Computed values

At the RPBE//r2SCAN+rVV10 level, the reaction AsH2* + H* → AsH* + H2(g) (elimination from an adsorbed fragment; the group's H leaves with the other site's H) at two bonded surface atoms (Si-AsH2 and Si-H) on otherwise H-covered Si(110) (1.25 nm² cell) (remark: not checked against measurements; a spin crossing wasn't calculated; the path's product lies well above the lowest) shows a reverse barrier from the adsorbed products of 0.10 eV.
According to rev-vdW-DF2//r2SCAN+rVV10, the reaction GeH4(g) → GeH3* + H* (dissociative adsorption; GeH3 goes to the Ge atom and H to the Si atom) at the two atoms of one dimer (bare Si and bare Ge) on clean Si0.75Ge0.25(001)-(2×1) strained to Si (−1.0%) (2.36 nm² cell) (remark: r2SCAN+rVV10 missed its lab check on barriers; one random arrangement of the alloy; other bonds change too; the product isn't quite the equation's) has an Ea,rev of 1.77 eV.
According to HSE06-D3(BJ)//r2SCAN+rVV10, the etch step (*O)2SiF2 + F(g) → (*O)SiF3 + *O• (F• breaking the Si-O back bond, from the Si side) on amorphous SiO2 with 4.1×10¹⁴ F atoms/cm² (at a site where one Si atom starts bonded to F at 1.56, F at 1.58, O at 1.60, O at 1.61 Å, 1.45 nm² cell) (remark: this method missed its lab check on barriers; one patch of a glass that a learned potential made; one site of one small amorphous model; semilocal DFT tends to lower or remove radicals' barriers; the saddle covers only a later part of the step; the saddle covers only part of the step; the surface is metastable, as it has a lower form) has a reverse reaction barrier of 0.60 eV.
At the RPBE level, an N dangling bond (backed by two Si) near the interface of nitrided SiO2 on Si0.75Ge0.25(110) strained to Si (0.3 Å into the amorphous SiO2 from interface 2, total charge 0, reaction: N• + H2 → N-H + H) (remark: one path at one site in one model; the released atom ends up bonded, not free; not checked against measurements) shows an Ea,rev of 1.70 eV.
According to HSE06-D3(BJ)//r2SCAN+rVV10 with a CCSD(T) cluster correction, the reaction SnH3* + H* → SnH2* + H2(g) (elimination from an adsorbed fragment; the group's H leaves with the other site's H) at the two atoms of one dimer (Ge-SnH3 and Ge-H) on otherwise H-covered Si(001)-2×1 (2.36 nm² cell) (remark: not checked against measurements; the path's product lies well above the lowest) has a reverse barrier from the adsorbed products of 0.12 eV and an overall energy barrier including desorption (largest rise from any state to a subsequent one) of 1.88 eV.
According to RPBE//r2SCAN+rVV10, the etch step (*NH)2(*O)Si(OH) + HF(g) → (*NH)2SiF(OH) + *OH (HF breaking the Si-O back bond, with a neighbouring group of the surface as the proton's relay) on amorphous Si2N2O with 1.7 × 10¹⁴ NH2/cm², 3.4 × 10¹⁴ OH/cm² and 3.4 × 10¹⁴ NH/cm² (at the Si that starts bonded to O at 1.62, O at 1.66, N at 1.70 and N at 1.73 Å, whose 1.66 Å bond breaks, 1.18 nm² cell) (remark: r2SCAN+rVV10 missed its lab check on barriers; a higher saddle may lie on the way; its edge-sharing tetrahedra may be unusually reactive; one patch of a glass that a learned potential made; one site of one small amorphous model; the saddle covers only a later part of the step; the saddle covers only part of the step; the surface is metastable, as it has a lower form) has an Ea,rev of 2.31 eV.
According to r2SCAN+rVV10, the etch step *Hf + *OH + HF(g) → *Hf-F + H2O(g) (HF turning OH into H2O) on aminated (001) monoclinic HfO2 covered by 3.8 bridging NH2 and 3.8 bridging OH per square nanometre (1.06 nm² cell) (remark: not checked against measurements; other bonds change too; the surface is metastable, as it has a lower form) has a reverse barrier from the adsorbed products of 0.31 eV and an overall barrier including desorption (largest rise from any state to a later one) of 0.44 eV.
At the r²SCAN level, Si dangling-bond defect of the Si_2O≡Si type near the interface of HfO2 on Si(001) (0.4 Å into the Si from interface 1, the upper (001) face of Si against HfO2, total charge 0, reaction: Si• + HF → Si-F + H) (remark: one path at one site in one model; the released atom ends up bonded, not free; an end point may not be fully relaxed; more than one step, with one saddle converged; not checked against measurements) shows an Ea,rev of 1.34 eV.